4H-silicon carbide, native C interstitial paired with B at the Si position (Cᵢ–B_Si), 4H polytype, charge 0, spin 1/2, on the hexagonal site of Si, about Cs symmetry, nucleus: C with 1 C at 1.52 Å and 3 Si at 1.86 to 1.99 Å, 1.52 Å from the atom with the most spin
functional: hybrid DFT (HSE06)
carbon-13 contact hyperfine coupling: -21.3 MHz
b(¹³C) (where A∥ = a + 2b): 2.69 MHz
net spin within the atom's Voronoi cell: 0.025 electrons
local s-channel spin population (PAW-sphere projection): -0.003 electrons
p-projected spin magnetization within the atom's PAW sphere: -0.005 electrons